Computed values

## Pt(111)/w-Al0.67Sc0.33N(0001)/Pt(111) capacitor in short circuit, 8 cation planes thick, ordered alloy with zigzag chains of the rarer cation, fcc Pt strained to fit the film, abrupt single-domain model, with 1 N removed and 1 O added for each outermost cation at its top interface, polarized toward the top interface
PBEsol with a finer k-mesh on r²SCAN+rVV10 geometries results
remark: not checked against measurements; includes any change in the interface's reconstruction
energy of replacing N at the stoichiometric interface, relative to N2 and O2 at 0 K, uncorrected: -2.98 eV per N replaced